Compound, Space group, Case, Functional, Remark, Result
InGaZnO4, P2/m, "Sn on Ga's site next to interstitial O, Ga and Zn ordered in rows, charge 0, spin 1/2, about C1 symmetry, nucleus: In with 6 O at 2.14 to 2.22 Å, 4.04 Å from the atom with the most spin", DFT-HSE06, this charge is never the stable one, ¹¹⁵In nuclear quadrupole coupling constant 161 MHz; asymmetry parameter of the electric-field-gradient (EFG) tensor 0.47; net unpaired spin inside the atomic Voronoi polyhedron 0.001 electrons; Ns↑ − Ns↓ in the atom's PAW sphere -0.001 electrons; net p-electron spin within the atom's projector augmented-wave sphere 0.001 electrons; integrated d spin density inside the atomic PAW sphere 0.001 electrons
bixbyite In2O3, Ia-3, "Na on In's site, charge -1, spin 1/2, on the In site with 6 O at a mean 2.18 Å, about C1 symmetry, nucleus: In with 6 O at 2.15 to 2.22 Å, 4.54 Å from the atom with the most spin", DFT-HSE06, this charge is never the stable one, ¹¹⁵In nuclear quadrupole coupling constant 152 MHz; asymmetry parameter of the electric-field-gradient (EFG) tensor 0.28; net unpaired spin inside the atomic Voronoi polyhedron 0.000 electrons; Ns↑ − Ns↓ in the atom's PAW sphere -0.001 electrons; integrated d spin density inside the atomic PAW sphere 0.001 electrons